sodium magnesium indium sulfide (Na2MgIn2S5) (space group R3m, no. 160), gap: HSE06, wavelength: 589, thickness: 500; r2SCAN+rVV10 with independent particles and HSE06's gap, at long wavelengths; independent-particle refractive index in the long-wavelength limit: 2.33; independent-particle birefringence Δn in the long-wavelength limit: 0.047
rubidium sodium zinc arsenide (RbNa2Zn3As3) (space group P4/nmm, no. 129); HSE06; calculated E_gap: 1.0 eV
silver cobalt fluoride (AgCoF3) (space group P21/m, no. 11); r2SCAN+U; calculated E_gap: 2.0 eV
yttrium copper antimonide (YCuSb2) (space group P4/nmm, no. 129); r2SCAN; magnetization M: 0.0 μ_B/atom
KMgP (space group P63/mmc), no spin; r2SCAN; volumetric mass density: 1.90 g/cm^3; cohesive energy: 2.65 eV atom⁻¹
silver tetrachloropalladate(II) (space group Cmce, no. 64); HSE06; calculated minimum direct band gap: 2.66 eV; volumetric mass density: 4.46 g/cm^3; decomposition energy (negative if stable): -1 meV per atom
strontium magnesium iridium oxide (Sr2MgIrO6) (space group Fm-3m, no. 225); r2SCAN; current spin polarization along the optimal direction: 0.0 %; maximal altermagnetic spin-splitting energy: 0.00 eV; average altermagnetic (AM) splitting of opposite-spin bands: 0.000 eV
CrVAsO6 (space group P42nm, no. 102); r2SCAN; enthalpy of formation: -2.1 eV atom⁻¹